DFT results

When a Hf-for-Y substitution in YRu3B2 (P6/mmm) (1/6 substitution) is calculated with vdW-DF-cx, the density of states within about 0.4 eV of the Fermi energy is 0.627 states/eV per atom. When Pd2Pt2SiGe3 (I4mm) is calculated with rSCAN, the density of states within about 0.4 eV of the Fermi energy is 0.210 states/eV per atom. We ran PBEsol on Nb12Al2GaSn (Fm-3) and found that its density of states within about 0.4 eV of the Fermi energy is 1.228 states/eV per atom and its alloy formation enthalpy from the Pm-3 parent compounds Nb6AlGa and Nb6AlSn is -0.661 meV/atom. When a neutral Al vacancy (site 1 of 5) in CuAl7 (P2/m) (32 atoms per supercell) is calculated with LDA, the density of states within about 0.4 eV of the Fermi energy is 0.375 states/eV per atom. We ran r²SCAN on A15 V3Sn (Pm-3n) (remark: doubtful) and found that its density of states within about 0.4 eV of the Fermi energy is 1.092 states/eV per atom. We ran LDA on Sb substituting for Se in ScVSe2Te2 (P-6m2) (1 in 8) and found that its density of states within about 0.4 eV of the Fermi energy is 0.742 states/eV per atom, its net spin magnetization integrated over the cell is 0.000 μ_B and its maximum spin magnetic moment on a single atom is 0.000 μ_B. When a Te-for-P substitution (next to 1 Mo, 4 Ta and 1 W) in Ta2WMoP4 (Amm2) (1/12 substitution) is calculated with r²SCAN, the density of states within about 0.4 eV of the Fermi energy is 0.326 states/eV per atom. When a Zn-for-Si substitution in Cr3Si (Pm-3n) (doped with 12.5% zinc) is calculated with PBEsol, the density of states within about 0.4 eV of the Fermi energy is 0.674 states/eV per atom.